DFT results

Ga2Al2P3Sb [Amm2] by rVV10 => calculated E_gap (HOMO-LUMO) 0.158 eV
Si2GeSn [P-3m1], neutral Si vacancy (next to 3 Ge and 1 Si), 32-atom cell by HISS => calculated E_gap (HOMO-LUMO) 0.161 eV
ZnIn3AsSe4 [P1], substitutional Hf on the In site (HfIn) (site 2 of 3), 1 of 12 replaced by PBEsol0 => calculated E_gap (HOMO-LUMO) 0.000 eV
Ag2Sn3Se8 [C2/m], Al substituting for Sn (site 2 of 2), 1 in 6 by BEEF-vdW => calculated E_gap (HOMO-LUMO) 0.000 eV
CsSbCl6 [R-3] by GW (G0W0 from r2SCAN) => calculated E_gap (HOMO-LUMO) 4.817 eV
wolframite-type MgMoO4 [P2/c], Ir substituting for Mg, 1 in 4 by HSE06 hybrid DFT => calculated E_gap (HOMO-LUMO) 0.000 eV
Cu2ZnGeS2Te2 [C2] by DFT-LDA => calculated E_gap (HOMO-LUMO) 0.077 eV
SnGe6Se3Te4 [Cm], neutral Te vacancy (VTe) (site 1 of 4), 42-site supercell by rVV10 => calculated E_gap (HOMO-LUMO) 0.000 eV
Rb2AgCoCl6 [Fm-3m], substitutional S on the Cl site (SCl), 1 of 24 replaced by HSE06 hybrid DFT => calculated E_gap (HOMO-LUMO) 0.000 eV, M_tot per cell 13 μB, largest single-site spin moment (m_max) 2.965 μB
BaMgSi [Pnma], neutral antisite Mg on the Ba sublattice (MgBa), 24-site supercell by r2SCAN meta-GGA => calculated E_gap (HOMO-LUMO) 0.045 eV
TiSnSe4 [P2/c], substitutional Te on the Se site (TeSe) (next to 2 Sn and 1 Ti), 6.25% Te doping by DFT-LDA => calculated E_gap (HOMO-LUMO) 0.000 eV
LiRaFeF6 [P312], neutral F vacancy (VF), 27-site supercell by DSH => calculated E_gap (HOMO-LUMO) 5.238 eV, M_tot per cell 14 μB, largest single-site spin moment (m_max) 4.477 μB
ZrSiO4 [I41/amd], Fe substituting for Zr, 1 in 6 by HSE06 hybrid DFT => calculated E_gap (HOMO-LUMO) 0.000 eV, largest single-site spin moment (m_max) 4.278 μB
NaCl-type CdSe, substitutional Ru on the Cd site (RuCd), 12.5% Ru doping by AM05 => calculated E_gap (HOMO-LUMO) 0.000 eV
AgInTe2 [I-42d], substitutional Pt on the Ag site (PtAg), 1 of 8 replaced by GGA-PBEsol => calculated E_gap (HOMO-LUMO) 0.000 eV
TiS2 [I4_1/amd], substitutional Ga on the Ti site (GaTi), 1 of 8 replaced by r2SCAN meta-GGA => calculated E_gap (HOMO-LUMO) 0.000 eV